We ran r²SCAN on Hf6Sn2Si (P-62m) and found that its interband part of Im ε(ω) at a photon energy of 0.5 eV is 29, its interband part of Im ε(ω) at a photon energy of 0.75 eV is 27, its interband part of Im ε(ω) at a photon energy of 1 eV is 32, its interband part of Im ε(ω) at a photon energy of 1.25 eV is 30, its interband part of Im ε(ω) at a photon energy of 1.5 eV is 28 and its interband part of Im ε(ω) at a photon energy of 2 eV is 26.

When IrSi4P4 (P1) is calculated with r²SCAN, the interband part of Im ε(ω) at a photon energy of 3 eV is 10 and the interband part of Im ε(ω) at a photon energy of 5 eV is 19.

We ran r²SCAN on Ti3AuN (Cmcm) and found that its interband part of Im ε(ω) at a photon energy of 3 eV is 13 and its interband part of Im ε(ω) at a photon energy of 5 eV is 7.8.

When BaIr2Ga2 (I4/mmm) is calculated with r²SCAN, the interband part of Im ε(ω) at a photon energy of 0.5 eV is 19, the interband part of Im ε(ω) at a photon energy of 0.75 eV is 26, the interband part of Im ε(ω) at a photon energy of 1 eV is 36, the interband part of Im ε(ω) at a photon energy of 1.25 eV is 36, the interband part of Im ε(ω) at a photon energy of 1.5 eV is 25 and the interband part of Im ε(ω) at a photon energy of 2 eV is 21.

When Li3Pd3Al2 (R3m) is calculated with r²SCAN, the interband part of Im ε(ω) at a photon energy of 3 eV is 5.0 and the interband part of Im ε(ω) at a photon energy of 5 eV is 4.9.

We ran r²SCAN on SrCuAs2 (P4/nmm) and found that its interband part of Im ε(ω) at a photon energy of 0.5 eV is 39, its interband part of Im ε(ω) at a photon energy of 0.75 eV is 19, its interband part of Im ε(ω) at a photon energy of 1 eV is 18, its interband part of Im ε(ω) at a photon energy of 1.25 eV is 6.3, its interband part of Im ε(ω) at a photon energy of 1.5 eV is 3.0 and its interband part of Im ε(ω) at a photon energy of 2 eV is 1.7.

We ran r²SCAN on MgHfZr2 (R-3m) and found that its interband part of Im ε(ω) at a photon energy of 3 eV is 13 and its interband part of Im ε(ω) at a photon energy of 5 eV is 6.7.

We ran r²SCAN on Ti11Sb5 (I422) and found that its interband part of Im ε(ω) at a photon energy of 0.5 eV is 57, its interband part of Im ε(ω) at a photon energy of 0.75 eV is 44, its interband part of Im ε(ω) at a photon energy of 1 eV is 36, its interband part of Im ε(ω) at a photon energy of 1.25 eV is 30, its interband part of Im ε(ω) at a photon energy of 1.5 eV is 26 and its interband part of Im ε(ω) at a photon energy of 2 eV is 18.